Computed values

In the lab, ZrSe2 (phase not stated) shows a band gap of 1.2 eV (single crystal, 298 K, indirect, E perpendicular to c, optical transmission). When tetragonal ZrSe2 [I4_1/amd, no. 141] is calculated with PBE+D3(BJ), the calculated band gap Eg is 0.00 eV. When tetragonal LaOCl [P4/nmm, no. 129] is calculated with GW (G0W0@PBE), the calculated band gap Eg is 6.31 eV. We ran rev-vdW-DF2 on tetragonal SiTe2 [I-42d, no. 122] and found that its mh* (harmonic average over directions) is 0.360 mₑ. We ran HSE06@PBE on an ultrathin sheet of Hf2PtS5Se (+2% uniaxial strain in its plane, at right angles to a shortest lattice vector) and found that its calculated smallest valence-to-conduction band gap at the same k-point is 2.076 eV.